Simulation summary

GdSc2InO6 (P-3m1)
functional: B3LYP
remark: doubtful: it includes the strain energy of another functional's geometry
E_mix (ref. GdScO3 and ScInO3, both P-3m1): 16.43 meV/atom